LAK run on trigonal ordered CsMg0.5Cd0.5Br3 (No. 164), 1 + 1 superlattice finished: mean electron mass = 0.51 m_e